Simulation summary

| crystal | space group | system | functional | mean atomic volume [Å³ per atom] |
|---|---|---|---|---|
| Ta2Nb3C5 | R-3m, #166 | biaxial ε_∥ = -1%, (0001) plane | PET-OMat-S (machine-learned potential) | 11.2 |